Calculated properties

Au$_4$CuMg$_2$Sn (No. 166), (10-10)-oriented surface, 6.6 Å thick film by DFT (r2SCAN) → mean nearest-neighbour (NN) spacing 2.687 Å, extent of the slab's atomic coordinates along the surface normal 5.436 Å, min. internuclear distance 2.542 Å
Ge$_5$SiTa$_{10}$ (No. 22), vanadium atom occupying a Ta lattice site (4-fold site), site fraction 1/20 by DFT (r2SCAN) → unit-cell edge length a 9.292 Å, lattice constant b 9.297 Å, c lattice constant 12.04 Å, average distance from the dopant site to its 4 nearest neighbors 2.486 Å, relative change in volume per atom -0.871 %
Ge$_2$STe (No. 9), neutral S vacancy (VS), relative to the pure elements, supercell of 32 atoms by hybrid DFT (HSE06) (remark: doubtful: it includes the strain energy of another functional's geometry) → defect formation enthalpy ΔH$_f$ 1.64 eV
Cu2ZnGa2S5 (Cm) by DFT (r2SCAN) → cell volume per atom 18.8 Å³/atom
ZrNiSi2 (Cmcm), (001) surface, 5.7 Å film by DFT (r2SCAN) → D(E) averaged from about 0.2 eV below to about 0.2 eV above E$_F$ 0.616 states/eV per atom
AlGaMn (No. 131), neutral Mn vacancy (VMn), supercell of 24 atoms by DFT-PBEsol → D(E) averaged from about 0.4 eV below to about 0.4 eV above E$_F$ 0.606 states/eV per atom, spin polarisation of the electronic states near the Fermi level -3.96 %, net spin magnetic moment per cell 5.677 μB, highest spin moment of any atom 1.735 μB
YInGaN3, (100) film, about 11 Å thick (on the ordered crystal's own axes), with P for the outermost N by DFT-PBEsol → valence band maximum below the vacuum level 5.54 eV
SiTeV (No. 129), I atom occupying a Te lattice site (I$_\text{Te}$), site fraction 1/8 by optB88-vdW (remark: doubtful: it includes the strain energy of another functional's geometry) → substitution energy -0.05 eV
BaAgO2 (P4/mmm) by DFT (LDA) → D(E) averaged from about 0.4 eV below to about 0.4 eV above E$_F$ 0.258 states/eV per atom
thortveitite-type Ge$_2$O$_7$Sc$_2$ (No. 12), (110)-oriented surface, 10.3 Å thick film by DFT (r2SCAN) → valence band maximum below the vacuum level 7.68 eV
C$_2$N$_2$Nb$_3$Zr (No. 123), (110)-oriented surface, 11.1 Å thick film by DFT (r2SCAN) → electron work function 3.21 eV
K$_2$O$_8$SSe (No. 1) by DFT-PBEsol → ε(0) 5.6
Al$_2$HfTi (No. 123), neutral H interstitial (H$_\text{i}$), supercell of 32 atoms by rMS-RPBEl → D(E) averaged from about 0.4 eV below to about 0.4 eV above E$_F$ 0.720 states/eV per atom
YTlGeBr6 (P312), (11-20) surface, 3.6 Å film by hybrid DFT (HSE06) (remark: doubtful: the cell's symmetry or starting geometry may have kept it from a lower structure) → theoretical minimum direct band gap 3.644 eV
MnMo$_2$Ru$_2$Ta (No. 139) by hybrid DFT (HSE06) → theoretical bandgap 0.00 eV
Al$_2$CNNb$_4$ (No. 164) by DFT (LDA) → D(E) averaged from about 0.4 eV below to about 0.4 eV above E$_F$ 0.365 states/eV per atom
AgPt$_2$Sc$_4$Zn (No. 166), (11-20)-oriented surface, 11.6 Å thick film by optPBE-vdW → electron work function 3.87 eV
K4CdBr6 (R-3c), neutral Br vacancy, 44-atom cell by DFT (r2SCAN) → net spin magnetic moment per cell 1 μB, highest spin moment of any atom 0.322 μB
GaLuO$_3$ (No. 167) by MACE-MPA-0 (machine-learned potential) → ΔH$_f$ -2.81 eV/atom
MoTa (No. 129), (100)-oriented surface, 8.0 Å thick film by DFT-PBEsol → theoretical bandgap 0.00 eV
Mg2LaPd2 (I4/mmm), (100) surface, 6.2 Å film by r2SCAN+SOC → electron work function 3.59 eV
S$_7$Se$_3$Sn$_3$Zr$_2$ (No. 1), Nb atom occupying a Zr lattice site (NbZr) (next to 6 S), site fraction 1/4 by rVV10 (remark: doubtful: the moment doesn't fit the electron count, so bands are partly filled on this k-mesh) → net spin magnetic moment per cell 0.674 μB, highest spin moment of any atom 0.192 μB
F$_6$Mn$_2$Sn (No. 162) by DFT-PBEsol → highest spin moment of any atom 4.338 μB
CsCl-type LaTl (No. 221), (110)-oriented surface, 13.9 Å thick film by DFT-PBEsol → theoretical bandgap 0.00 eV
chalcopyrite AgAlS$_2$ (No. 122) by SevenNet-l3i5+D3(BJ) (machine-learned potential) → ΔH$_f$ -0.82 eV/atom
Sc8PTe3S3 (R-3m) by DFT (r2SCAN) → unit-cell edge length a 7.656 Å, c lattice constant 19.66 Å
InMg$_2$O$_6$Sb (No. 146), Bi atom occupying a Sb lattice site (BiSb), doped with 14.3% bismuth by DD-PBE0 → theoretical largest spacing between adjacent energy levels near the Fermi level 4.697 eV, theoretical energy gap between occupied and unoccupied states 4.697 eV
BaNb2O6 (Pbam), Pb substituting for Nb, 1 in 8 by r2SCAN+rVV10 → substitution energy 9.30 eV
C$_6$Hf$_2$Nb$_7$ (No. 1) by DFT (r2SCAN) (remark: doubtful: it includes the strain energy of another functional's geometry) → E$_{mix}$ (ref. Hf$_3$C$_2$ and Nb$_3$C$_2$, both R-3m) -26.61 meV per atom
potassium cadmium zinc arsenide KCd2Zn2As3 (#166), (11-20)-oriented surface, 8.4 Å thick layer by hybrid DFT (HSE06) → theoretical bandgap 1.16 eV
AgCuPbTe$_3$ (No. 1) by AM05 (remark: doubtful: it includes the strain energy of another functional's geometry) → E$_{mix}$ (ref. Cu$_2$PbTe$_3$ and Ag$_2$PbTe$_3$, both Imm2) -0.329 meV per atom
CoPt9Ni2 (P4/mmm), neutral Co-on-Ni antisite, 48-atom cell by DFT-PBEsol → D(E) averaged from about 0.4 eV below to about 0.4 eV above E$_F$ 1.370 states/eV per atom, spin polarisation of the electronic states near the Fermi level -31.80 %, net spin magnetic moment per cell 20.81 μB, highest spin moment of any atom 2.026 μB